Calculated properties

We ran PBEsol on neutral rhodium on the chromium site in Rh$_{7}$Cr [No. 225] (32-atom simulation cell) and found that its density of states within about 0.4 eV of the Fermi level is 1.198 states/eV per atom, its spin polarisation near the Fermi level is 9.34 %, its net spin moment of the cell is 4.314 μB and its largest spin moment on one atom is 1.976 μB. We ran HISS+SOC on the (110) facet of Ba$_{2}$Se$_{3}$ [No. 109] (film 6.4 angstroms in thickness) and found that its electron affinity is 2.47 eV. When the (110) surface of Ra2TlTaO6 [Fm-3m] (9.0 Å film) is calculated with HSE12s, the ionization potential is 6.55 eV. We ran HSE06 on a neutral Ni vacancy in Co3NiP4 [Pm] (32-atom cell, from the pure elements) (remark: doubtful: it includes the strain energy of another functional's geometry) and found that its defect formation energy is 1.31 eV. We ran PBEsol on a (001)-oriented film of Zn$_{2}$Cu$_{2}$Au$_{2}$Pd (about 12 Å thick, orientation given in the ordered crystal's axes, with indium in place of the outermost gold) and found that its work function is 4.32 eV. When InAg$_{2}$Au [No. 123] is calculated with HSE06, the density of states within about 0.4 eV of the Fermi level is 0.283 states/eV per atom. When palladium-site gold (next to 8 Pd, 1 Ru and 5 Ti) in Pd$_{4}$RuTi$_{3}$ [No. 123] (substituted fraction x = 1/16) is calculated with PBEsol, the substitution energy is 0.19 eV. When tin-site indium (11-fold site) in Sn$_{5}$RhLa [No. 123] (substituted fraction x = 1/20) is calculated with PBEsol, the density of states within about 0.4 eV of the Fermi level is 0.469 states/eV per atom. We ran HSE06 on germanium-site cadmium in stannite ZnCu$_{2}$GeS$_{4}$ [No. 121] (substituted fraction x = 1/4) (remark: doubtful) and found that its net spin moment of the cell is 2 μB. When selenium-site antimony in Al$_{2}$MgSe$_{4}$ [No. 121] (substituted fraction x = 1/20) is calculated with r2SCAN+D4, the net spin moment of the cell is 1 μB and the largest spin moment on one atom is 0.348 μB. We ran HSE06+D3(BJ) on PtSnS$_{3}$Se [No. 8] and found that its calculated smallest direct gap is 2.070 eV and its hole mass (harmonic mean over directions) is 0.749 m_e. We ran MACE-MPA-0 (machine-learned potential) on the (0001) surface of Ni3In [P63/mmc] (4.2 Å film) and found that its surface energy is 1.31 J/m².